Simulation summary

Compound  Symmetry  Functional  Remark  Result
SbVS4  P-6m2, no. 187  r²SCAN+rVV10  doubtful: it includes the strain energy of another functional's geometry  formation energy -0.44 eV/atom
InAlO2  R-3m, no. 166  r²SCAN+D3(BJ)  -  electronic density of states near the Fermi level (within about 0.2 eV) 0.099 states/eV per atom